Ba$_{3}$FeSn$_{2}$O$_{9}$ in P-3m1; MS-PBEl; net moment 0.27 μB per atom
VCr$_{2}$Mn$_{3}$(101) slab in P4/mmm, 8.0 Å slab; BEEF-vdW (remark: doubtful: it includes the strain energy of another functional's geometry); surface energy 3.38 J/m²
Rb$_{3}$K$_{3}$Pd$_{3}$SiC$_{5}$ in P3, widely separated impurity pair; optB88-vdW; calculated widest gap near the Fermi level 0.956 eV; calculated gap between filled and empty levels 0.956 eV
BaSrW2O8 in I-4m2; GGA-PBEsol; energy of formation -2.66 eV per atom
stannite Cu$_{2}$HgGeS$_{4}$(100) slab in I-42m, 5.5 Å slab; r²SCAN; mean distance to the nearest neighbour 2.213 Å; distance between the film's outermost nuclei 5.396 Å; shortest distance between two atoms 2.146 Å
AgInSn$_{2}$ in P4/mmm; OFR2 (remark: doubtful: it includes the strain energy of another functional's geometry); energy of formation 0.09 eV per atom
Pd$_{2}$Te(001) slab in I4/mmm, 12.3 Å slab; vdW-DF3-opt2; surface energy 1.39 J/m²
Hf$_{10}$PtSb$_{5}$ in C2, neutral hafnium vacancy defect (6-fold site), 32-atom supercell, referenced to the pure elements; r²SCAN; defect formation energy 1.62 eV
Pb$_{5}$SSe$_{2}$Te$_{2}$(100) slab in Immm, 8.8 Å slab; GGA-PBEsol; ionization potential 4.45 eV
CuAg$_{3}$Cd$_{2}$I$_{8}$ in C2; r²SCAN; energy of formation -0.60 eV per atom
CsKNa$_{2}$Te$_{2}$ in P2$_{1}$/m; r²SCAN; volume 38.0 Å³ per atom
GaAl2In2BP6 in Cm; PET-MAD-S 1.6+D3(BJ) (machine-learned potential); volume 20.1 Å³ per atom